DFT results

We ran PBE on Cu2ScAlO4 [P-3m1] and found that its G_VRH is 55.93 GPa, its isotropic Young's modulus in the Voigt–Reuss–Hill (VRH) scheme is 148.9 GPa, its c11 is 216.1 GPa, its c12 is 75.03 GPa and its c13 is 94.79 GPa.
We ran LDA on 1T-HfS2 (biaxially strained by -1% in the (0001) plane) and found that its volume is 20 A^3/atom.